Simulation summary

Calculations on the neutral vacancy in hexagonal close-packed Ru (36-atom cell) with PBEsol yield a near-Fermi-level density of states (DOS, window half-width ≈ 0.4 eV) of 0.831 states/eV per atom.

With PBE, we obtain for a neutral Cd-on-Pb antisite in Na-Cd-Pb compound Na2CdPb [No. 216] (32-atom cell) a near-Fermi-level density of states (DOS, window half-width ≈ 0.4 eV) of 0.259 states/eV per atom.

With PBE, we obtain for Ga2NP [No. 156] a near-Fermi-level density of states (DOS, window half-width ≈ 0.4 eV) of 0.076 states/eV per atom.

With GFN1-xTB (tight binding), we obtain for As replacing C in CSi3 [No. 160] (1 in 7) a near-Fermi-level density of states (DOS, window half-width ≈ 0.4 eV) of 0.151 states/eV per atom.

Calculations on the Nb-Au compound Nb3Au [No. 223] with PBEsol yield a near-Fermi-level density of states (DOS, window half-width ≈ 0.4 eV) of 1.155 states/eV per atom.

With r2SCAN, we obtain for a neutral Ta interstitial in TaNbC [P3m1] (27-atom cell) a near-Fermi-level density of states (DOS, window half-width ≈ 0.4 eV) of 0.341 states/eV per atom.

With r2SCAN, we obtain for a neutral vacancy on the S sublattice (next to 2 Sn and 1 Ta) in TaSnS4 (tantalum tin sulfide) [No. 10] (24-atom cell) a near-Fermi-level density of states (DOS, window half-width ≈ 0.4 eV) of 0.257 states/eV per atom.

With PBE, we obtain for As replacing Ge in A15 Nb3Ge (1 in 8) (remark: doubtful) a near-Fermi-level density of states (DOS, window half-width ≈ 0.4 eV) of 0.990 states/eV per atom.

Calculations on a neutral vacancy on the W sublattice in TaWS4 (tantalum tungsten sulfide) [No. 187] (24-atom cell) with optB88-vdW yield a near-Fermi-level density of states (DOS, window half-width ≈ 0.4 eV) of 0.640 states/eV per atom.

Calculations on a neutral vacancy on the Zn sublattice in Zn-Pb compound ZnPb [No. 221] (32-atom cell) with PBE (remark: doubtful) yield a near-Fermi-level density of states (DOS, window half-width ≈ 0.4 eV) of 0.457 states/eV per atom.

Calculations on Nb replacing Mo in MoPtTe4 (molybdenum platinum telluride) [No. 187] (1 in 4) with rVV10 yield a near-Fermi-level density of states (DOS, window half-width ≈ 0.4 eV) of 0.462 states/eV per atom.

With LDA, we obtain for Ir replacing Pt in Pt2B (platinum boride) [No. 194] (6.25% Ir) a near-Fermi-level density of states (DOS, window half-width ≈ 0.4 eV) of 0.525 states/eV per atom.

With PBEsol, we obtain for Au replacing Cu in Ag-Cu-Sn compound AgCuSn [No. 139] (25% Au) a near-Fermi-level density of states (DOS, window half-width ≈ 0.4 eV) of 0.333 states/eV per atom.

Calculations on SnGe [F-43m] with PBEsol yield a near-Fermi-level density of states (DOS, window half-width ≈ 0.4 eV) of 0.068 states/eV per atom and a mixing enthalpy (reference states: Ge and Sn, both in space group Fd-3m) of 25.41 meV atom⁻¹.

With PBEsol, we obtain for Au replacing Ni (site 2 of 3) in Ni-Cu-Al compound Ni3Cu3Al2 [No. 115] (1 in 12) a near-Fermi-level density of states (DOS, window half-width ≈ 0.4 eV) of 0.381 states/eV per atom.

With PBEsol, we obtain for Fe substituting for Si (site 4 of 7) in SnSi7C6Ge2 [Pm] (1 in 14) a near-Fermi-level density of states (DOS, window half-width ≈ 0.4 eV) of 0.183 states/eV per atom, a spin polarization near the Fermi level of -39.21 %, a net magnetic moment of the simulation cell (spin only) of 2.558 μB and a maximum local spin moment of 1.986 μB.